Computed values

According to HSE06 hybrid DFT, KTlF4 (P31) has a theoretical minimum vertical gap between the valence and conduction bands of 4.40 eV, a bandgap calculated with spin–orbit coupling (SOC) of 4.34 eV and a theoretical min. direct gap (incl. SOC) of 4.38 eV.
According to r2SCAN meta-GGA, Ba2CuPt3Zn4 (P-4m2, no. 115) has a ρλ along the worst axis of 33.6 ×10⁻¹⁶ Ω m².